DFT results

compound & symmetry & case & theory & remark & result \\
\hline
monoclinic ZrO2 & P21/c & interstitial C, charge +1, spin 1/2, about C1 symmetry, nucleus: C with 2 O at 1.40 Å and 2 Zr at 2.34 to 2.39 Å, part of the defect and with the most spin & PBEsol on HSE06 geometries & this charge is never the stable one & isotropic ¹³C hyperfine coupling constant 78.8 MHz; anisotropic ¹³C HFC A$_{aniso}$ (A∥ = A$_{iso}$ + 2A_aniso) 52.6 MHz; spin-up minus spin-down electron count in the atom's Voronoi cell 0.493 electrons \\
low-density amorphous InGaZnO$_4$ (5.24 g/cm³) & - & random O atom, no defects & LAK with a full core hole on r²SCAN geometries & such values missed their lab check; a learned potential made the glass & site-averaged O K-edge XANES onset energy (32 sites, 0.25 Mb cross-section criterion, 1 eV broadening, energy scale aligned with the measured ZnO peak) 532.02 eV; onset energy E$_{onset}$ of the O K absorption edge at 0.25 Mb (smallest of 32 site values, 1 eV broadening, calibrated against the measured ZnO peak) 531.27 eV; photon energy at which the O K-edge absorption cross-section rises to 0.25 Mb (highest of 32 sites, 1 eV broadening, calibrated on the experimental ZnO peak) 533.19 eV; 1σ scatter of the O K-edge XAS onset over 32 sites 0.53 eV; mean E$_{onset}$ at the O K edge (3 sites bonded to 2 Ga + 1 Zn, threshold 0.25 Mb, broadening 1 eV, calibrated to expt. ZnO peak) 532.59 eV; mean E$_{onset}$ at the O K edge (3 sites bonded to 2 In + 2 Zn, threshold 0.25 Mb, broadening 1 eV, calibrated to expt. ZnO peak) 531.61 eV \\
diamond cubic Si & Fd-3m & Cu on Si's site, charge -2, spin 1/2, about Cs symmetry, nucleus: Si with 4 Si at 2.36 to 2.37 Å, 5.72 Å from the atom with the most spin, mean of 2 alike & DD-PBE0 on HSE06 geometries & the isotropic part lacks core polarization & ²⁹Si Fermi contact term -26.8 MHz; anisotropic ²⁹Si hyperfine constant b (A∥ = a + 2b) -4.14 MHz \\
bare Al(111) & - & Cl atom (in Cl3Si; bonded to Si; one of 2 alike) of reacted SiCl4 (split into Cl3Si (on Al) and Cl (on Al)), coverage 0.91 per nm² & r²SCAN ΔSCF on r²SCAN+rVV10 geometries & not checked against measurements; other products may be lower & Cl 2p3/2 binding energy plus the adsorbate-free surface's work function minus the 2p3/2 binding energy of Cl bonded to Si in gaseous SiCl$_4$ -3.29 eV; initial-state term of ΔE$_B$(Cl 2p3/2) relative to Cl attached to Si in SiCl$_4$ gas, after adding the work function Φ of the adsorbate-free surface -1.06 eV; Cl 2p3/2 core-level shift minus its initial-state part, both relative to Cl bonded to Si in gas-phase SiCl$_4$ and with the adsorbate-free surface work function added -2.23 eV \\